## hexagonal BaMn3As3(0001) surface [P63/m], slab thickness = 8.2 Å
PBEsol+DMFT results
maximum PM-phase persistent d-shell moment: 1.046 μ_B
largest instantaneous d-electron local moment: 2.236 μ_B
mass enhancement factor: 2.381

## tetragonal AgAl(100) surface [P4/nmm], slab thickness = 8.6 Å
r2SCAN+D3(BJ)+SOC results
remark: doubtful: it includes the strain energy of another functional's geometry
surface energy: 1.37 J m⁻²

## Ti3Pt2NiSi3 [P3m1]
PBEsol results
effective mass of electrons: 1.84 m_0

## CsLi2BiBr6 [R-3], Ti substituting for Bi, 1 in 4
PBEsol results
net spin magnetic moment per cell: 1 μ_B
largest atomic spin magnetic moment: 0.887 μ_B

## tetragonal Ni8P [I4/mmm]
PET-OMat-S (machine-learned potential) results
lowest optical-branch frequency at the BZ center (negative for an imaginary mode): 141.4 1/cm

## triclinic KB3S5 [P1], As substitutional on S (AsS) (site 2 of 5), 1 out of 20
WC results
net spin magnetic moment per cell: 1 μ_B
largest atomic spin magnetic moment: 0.601 μ_B

## trigonal Cd4Hg2S5Se [P3m1], neutral Cd monovacancy (VCd) (site 4 of 4), 36-site supercell
HSE06 results
remark: doubtful: a hybrid seldom loses a moment, so this one has probably kept a false state from its start
computed largest gap near EF: 0.995 eV
computed energy separation between the highest filled and lowest empty states: 0.000 eV
net spin magnetic moment per cell: 0.000 μ_B
largest atomic spin magnetic moment: 0.000 μ_B

## trigonal PbSn2Se2Te [P3m1]
PET-OMat-S (machine-learned potential) results
atomic volume: 30.3 A^3/atom

## tetragonal YB2C2 [P4/mbm], neutral B monovacancy (VB), 40-site supercell
r²SCAN results
average outward relaxation of the first-neighbor shell around the defect: 0.095 angstrom
largest atomic shift in the host crystal: 0.222 angstrom

## LaScV2O8 [I-4m2]
PBEsol+U results
effective mass of electrons: 1.17 m_0

## monoclinic SnTeS4 [C2/m], freestanding sheet, N = 2 layers
HSE06+D3 results
computed minimum vertical band gap: 1.573 eV

## tetragonal Pd5ZnP [P4/mmm], Cl substitutional on P (ClP), 1 out of 4
vdW-DF2 results
remark: doubtful: it includes the strain energy of another functional's geometry
substitutional energy: 1.95 eV